At the GGA-PBEsol level, a S_Cl center (site 2 of 2) in Cl₆In₂RbY (#146) (1 out of 24) shows a unit-cell parameter a of 7.590 Å, a unit-cell parameter c of 19.76 Å and a ΔV_atom/V_atom of -1.521 %.
According to MACE-MPA-0 (machine-learned potential), GdBiSO2 (Cm) has a volume of 20.9 Å^3/atom.
According to rSCAN, cobalt distannide (CoSn₂) (#140) has a DOS near E_F (about ±0.4 eV) of 0.510 states/eV per atom.
At the GGA-PBEsol level, a neutral Zr vacancy (next to 3 C and 3 N) in Zr8C3N4 (C2/m) (30-atom cell) shows a DOS near E_F (about ±0.4 eV) of 0.308 states/eV per atom.
At the PBEsol+SOC level, Co₂Ga₂Y (#139) shows a theoretical E_g of 0.00 eV.
According to vdW-DF, a Cd_Zn center in perovskite zinc metagermanate (#62) (1 out of 8) (remark: doubtful: it includes the strain energy of another functional's geometry) has a substitution energy E_sub of 1.05 eV.
According to r²SCAN, a La_Y center (11-fold site) in Bi₂GaY₆ (#157) (1 out of 18) has a DOS near E_F (about ±0.4 eV) of 1.204 states/eV per atom.
According to PET-MAD-S 1.6+D3(BJ) (machine-learned potential), BaSrPbV2O8 (R3m) has an ω_max(Γ) of the simulation cell of 896.9 cm-1.